Computed values

crystal & symmetry & system & method & remark & lowest Γ-point phonon frequency excluding acoustic modes (imaginary reported as negative) [1/cm] \\
\hline
Hf2TiSi2 & C2/m & - & PBEsol & - & 86.99 \\
TaCrIr6 & P4/mmm & - & MACE-MPA-0 (machine-learned potential) & - & 107.7 \\
cubic LiBaCoH6 & F-43m, cubic & - & MACE-MPA-0 (machine-learned potential) & - & 111.8 \\
Pd3Se2 & R32 & - & PBEsol & - & 120.9 \\
monoclinic Ag2NiAu9 & C2/m, monoclinic & - & MACE-MPA-0 (machine-learned potential) & - & 43.86 \\
orthorhombic MnPSiO & Pmc21, orthorhombic & - & PET-OMat-S (machine-learned potential) & - & -56.46 \\
cubic RhPtAl2 & Fm-3m, cubic & - & MACE-MPA-0 (machine-learned potential) & - & 111.6 \\
monoclinic CuCo5 & C2/m, monoclinic & - & SevenNet-l3i5 (machine-learned potential) & - & 99.00 \\
cubic NbIr2Al & Fm-3m, cubic & - & PBEsol & - & -114.1 \\
ScMnNS & P4/mmm & - & PET-OMat-S (machine-learned potential) & - & -191.8 \\
tetragonal Ag5Au2 & I4/mmm, tetragonal & - & MACE-MPA-0 (machine-learned potential) & - & 37.87 \\
rhombohedral Au3Sn4 & R-3m, rhombohedral & - & SevenNet-l3i5 (machine-learned potential) & - & 25.71 \\
orthorhombic Zn7Cu & Fmmm, orthorhombic & - & MACE-MPA-0 (machine-learned potential) & - & 66.79 \\
trigonal ZrNbInC & P-3m1, trigonal & - & MACE-MPA-0 (machine-learned potential) & - & 62.29 \\
AgCuCoSn & Pmmm & +1.5% shear strain between [010] and [100] & PET-OMAD-S (machine-learned potential) & - & 85.87 \\
cubic FeNi2Sb & Fm-3m, cubic & - & PET-OMat-S (machine-learned potential) & not the ground state & 121.1 \\
rhombohedral Bi3In3ZrTe8 & R-3m, rhombohedral & - & PET-OMAD-S (machine-learned potential) & - & 31.69 \\
LuOH & R-3m & - & MACE-MPA-0 (machine-learned potential) & - & 97.76 \\
Li2SiSO6 & R3 & - & PBE0+SOC & - & 295.5 \\
rhombohedral ScCd3AlO6 & R3m, rhombohedral & - & MACE-MPA-0 (machine-learned potential) & - & 27.50 \\
monoclinic Sn5S2SeTe2 & C2/m, monoclinic & - & PET-OMat-S (machine-learned potential) & - & -53.23 \\
tetragonal MnFe2Cd & P4/mmm, tetragonal & - & LDA & doubtful & 139.3 \\
rhombohedral NdHgPO & R-3m, rhombohedral & - & MACE-MPA-0 (machine-learned potential) & - & 33.29 \\
trigonal In7GaSe4S4 & P3m1, trigonal & - & PET-MAD-S 1.6+D3(BJ) (machine-learned potential) & - & 12.92 \\